DFT results

Compound & Space group & System & Functional & Remark & Result \\
\hline
Sn2OIF & Ccc2, #37 & - & Meep, on r²SCAN with the gap of HSE06 & - & wire-grid extinction ratio (ER) at λ = 248 nm 47.0 dB; TM transmittance of the wire-grid polarizer at 248 nm 41 % \\
Hf2Al4C5 & R-3m, #166 & - & Meep, on r²SCAN & - & wire-grid extinction ratio (ER) at λ = 248 nm 41.0 dB; TM transmittance of the wire-grid polarizer at 248 nm 38 % \\
InNb2O6 & P4_2/mnm, #136 & - & Meep, on r²SCAN & - & wire-grid extinction ratio (ER) at λ = 248 nm 39.8 dB; TM transmittance of the wire-grid polarizer at 248 nm 43 % \\
PbAl2Te4 & I422, #97 & - & Meep, on r²SCAN+rVV10 with the gap of HSE06 & - & wire-grid extinction ratio (ER) at λ = 248 nm 35.3 dB; TM transmittance of the wire-grid polarizer at 248 nm 44 % \\
Sc3TaC2N2 & R-3m, #166 & gap: HSE06, wavelength: 248, period: 100, width: 30, height: 150 & an index that was given by hand & a lower bound, with an index that was given by hand & wire-grid extinction ratio (ER) at λ = 248 nm 66.1 dB \\
Bi12PtIr15Sb5S15 & R3, #146 & - & Meep, on r²SCAN+rVV10 with the gap of HSE06 & - & wire-grid extinction ratio (ER) at λ = 248 nm 38.3 dB; TM transmittance of the wire-grid polarizer at 248 nm 43 % \\
bismuth oxysulfide & Pnnm, #58 & - & Meep, on r²SCAN+rVV10 with the gap of HSE06 & - & wire-grid extinction ratio (ER) at λ = 248 nm 39.1 dB; TM transmittance of the wire-grid polarizer at 248 nm 42 % \\
La2Bi12O14(TeO3)4TeSe2 & Fmm2, #42 & - & Meep, on r²SCAN+rVV10 with the gap of HSE06 & - & wire-grid extinction ratio (ER) at λ = 248 nm 58.9 dB; TM transmittance of the wire-grid polarizer at 248 nm 41 % \\
Ca2LaBiTe2 & P-3m1, #164 & - & Meep, on r²SCAN with the gap of HSE06 & - & wire-grid extinction ratio (ER) at λ = 248 nm 37.9 dB; TM transmittance of the wire-grid polarizer at 248 nm 43 % \\
SrBi4Nb2O11Te & Pmc2_1, #26 & - & Meep, on r²SCAN with the gap of HSE06 & - & wire-grid extinction ratio (ER) at λ = 248 nm 48.7 dB; TM transmittance of the wire-grid polarizer at 248 nm 39 % \\
BiInWO6 & Pna2_1, #33 & - & Meep, on r²SCAN with the gap of HSE06 & - & wire-grid extinction ratio (ER) at λ = 248 nm 26.8 dB; TM transmittance of the wire-grid polarizer at 248 nm 46 % \\
chalcopyrite lithium indium telluride & - & - & Meep, on r²SCAN with the gap of HSE06 & - & wire-grid extinction ratio (ER) at λ = 248 nm 39.5 dB; TM transmittance of the wire-grid polarizer at 248 nm 43 % \\